First-principles data

| formula | system | method | remark | magnetic moment of the Ni solute [μ_B] |
|---|---|---|---|---|
| Ni at the Σ9 (221)[11̄0] symmetric tilt boundary in face-centred cubic Rh | dopant on Rh site, 1.15 dopant atoms/nm² | PBEsol | the functionals differ on the solute's moment | 0.00 |